Lu2GaAlO6 (C2/m) / PBE / mean bond length at the Lu site for 4-fold coordination: 2.204 Å